r2SCAN, static, by perturbation theory gives AlS$_2$SbTe [Cmc2$_1$, #36] a zero-frequency second-order non-linear optical coefficient d of the powder of 32.90 pm/V and a largest zero-frequency second-harmonic coefficient d for co-polarized fields of 39.69 pm/V.
r2SCAN, static, by perturbation theory gives Al$_5$CsMg$_6$Te$_{14}$ [P1, #1] a zero-frequency second-order non-linear optical coefficient d of the powder of 14.89 pm/V and a maximum static nonlinear optical coefficient d over all directions for parallel polarisations of 22.69 pm/V.
r2SCAN, static, by perturbation theory predicts that Be$_2$Cl$_2$CsI$_4$Li [P1, #1] has a zero-frequency second-order non-linear optical coefficient d of the powder of 1.44 pm/V and a maximum static nonlinear optical coefficient d over all directions for parallel polarisations of 2.35 pm/V.
r2SCAN, static, by perturbation theory gives SbB3O6 [C2] a zero-frequency second-order non-linear optical coefficient d of the powder of 1.16 pm/V and a maximum static nonlinear optical coefficient d over all directions for parallel polarisations of 1.59 pm/V.